DFT results

Calculations on cleavage of the CoCl2–F bond in gas-phase CoFCl2 with PBE0-D3(BJ)//ωB97X-D3(BJ) (remark: not checked against measurements) yield a bond dissociation energy at 0 K of 2.85 eV. Calculations on the gas-phase dissociation TaCl4(SMe) → TaCl4 + SMe with r2SCAN-D4//ωB97X-D3(BJ) (remark: not checked against measurements) yield a bond dissociation energy at 0 K of 2.80 eV. Calculations on cleavage of the Al(NH2)2–F bond in gas-phase AlF(NH2)2 with ωB97M-V//ωB97X-D3(BJ) (remark: not checked against measurements) yield a bond dissociation energy at 0 K of 6.95 eV. Calculations on the gas-phase dissociation OMCTS → C7H21O4Si4 (SMILES C[Si]1O[Si](C)(C)O[Si](C)(C)O[Si](C)(C)O1) + CH3 (parent molecule: octamethylcyclotetrasiloxane) with B2GP-PLYP-D3(BJ)//ωB97X-D3(BJ) (remark: not checked against measurements) yield a bond dissociation energy at 0 K of 4.02 eV. Calculations on the gas-phase dissociation BEt → B + C2H5 with r2SCAN-D4//ωB97X-D3(BJ) (remark: not checked against measurements) yield a bond dissociation energy at 0 K of 3.49 eV. With ωB97M-V//ωB97X-D3(BJ), we obtain for the reaction Ru(O2CH)(g) → Ru(g) + O2CH(g) (remark: not checked against measurements; an atom's spin-orbit lowering may be too small) a bond dissociation energy at 0 K of 4.02 eV. With PBE0-D3(BJ)//ωB97X-D3(BJ), we obtain for cleavage of the SnF3(NH3)–F bond in gas-phase SnF4(NH3) (remark: not checked against measurements) a bond dissociation energy at 0 K of 4.61 eV. Calculations on the gas-phase dissociation Si(allyl)Cl3 → SiCl3 + allyl with B2GP-PLYP-D3(BJ)//ωB97X-D3(BJ) (remark: not checked against measurements) yield a bond dissociation energy at 0 K of 3.29 eV.